formula & space group & case & theory & result \\
\hline
Li$_{2}$Sr$_{2}$Mg$_{2}$SiTe$_{3}$ & #164 & $\mathrm{V_{Te}}^{×}$, in the tellurium-rich limit & r²SCAN & defect formation enthalpy ΔH$_{f}$ 4.36 eV \\
HgZr(BO$_{3}$)$_{2}$ & #148 & - & r²SCAN & shear modulus 36 GPa; Young's modulus (Y) 99 GPa \\
CaPb$_{2}$O$_{2}$Br$_{2}$ & #12 & - & r2SCAN+rVV10 & magnetization M 0.00 μB/atom \\
Zr$_{11}$N$_{16}$ & #81 & - & r²SCAN & bulk elastic modulus 199 GPa \\
ordered Sn$_{0.025}$Ge$_{0.625}$Si$_{0.35}$ & #81 & - & HSE06 with spin-orbit coupling & HSE06 band gap reduction due to spin-orbit coupling 0.08 eV \\
Ga$_{2}$GeSe$_{4}$ & #164 & - & r2SCAN+D4 & formation energy from the elements -0.49 eV/atom \\
CaTh(AsO$_{4}$)(PO$_{4}$) & #119 & - & HSE & calculated E$_{g}$ 6.36 eV \\
TaOsB & Pnma & - & r²SCAN & formation energy from the elements -0.45 eV/atom \\
perovskite CaOsO$_{3}$ & - & spin-paired calculation & r²SCAN & formation energy from the elements -1.93 eV/atom \\
ordered MgHf$_{0.5}$Ti$_{0.5}$N$_{2}$ & #15 & - & r2SCAN+rVV10 & volumetric mass density 6.57 g cm⁻³; ΔE vs. competing phases 26 meV per atom; cohesive energy E$_{c}$ 5.96 eV/atom \\
(10-1)-oriented La$_{8}$LuSc$_{7}$SbAsSe$_{12}$S$_{8}$Br$_{2}$ surface & #1 & - & r²SCAN & surface energy 0.66 J m-2 \\
Hf$_{4}$Au$_{2}$Zn & #65 & $\mathrm{V_{Zn}}^{×}$, in the zinc-rich limit & r²SCAN & defect formation enthalpy ΔH$_{f}$ 1.67 eV \\
(110)-oriented Ta$_{2}$Mo$_{16}$H$_{3}$Te$_{24}$ surface & #2 & - & r²SCAN & surface energy 0.37 J m-2 \\
FeTiO$_{3}$ & #2 & - & r2SCAN+U & calculated E$_{g}$ 1.99 eV \\
YAsTe & #62 & - & r2SCAN+rVV10 & formation energy from the elements -1.39 eV/atom \\
LaTh$_{2}$Ni & #62 & - & r2SCAN+rVV10 & bulk elastic modulus 52 GPa \\
V3O7 & I4/mmm & - & r²SCAN & shear modulus 69 GPa; Young's modulus (Y) 182 GPa \\
PtSiS & #29 & - & HSE & calculated smallest direct band-gap energy E$_{g}$,dir 2.35 eV; calculated E$_{g}$ (with SOC) 1.84 eV \\
Ge4SiSb3 & R3m & (0001) surface & optB86b-vdW & surface energy 0.20 J m-2 \\
Hf2Zr2Hg2C3 & P-3m1 & - & r²SCAN & volumetric mass density 11.27 g cm⁻³; ΔE vs. competing phases 22 meV per atom; cohesive energy E$_{c}$ 6.13 eV/atom; DOS at the Fermi level 0.30 per eV per atom \\
Tl5Cu4Sc10S20 & P2/m & (001) surface & r2SCAN+rVV10 & work function Φ 4.98 eV \\
GaAl3O6 & P-1 & carriers: electrons & HSE & smallest vertical energy difference, up to 5 eV, between the electron band and the next band near the conduction band edge in HSE06 2.39 eV \\
Eu2NiN & Cmcm & - & r²SCAN & shear modulus 36 GPa; Young's modulus (Y) 90 GPa \\
PbCu$_{2}$O$_{3}$ & #12 & - & r2SCAN+U+rVV10 & mean atomic volume 14.4 Å3/atom \\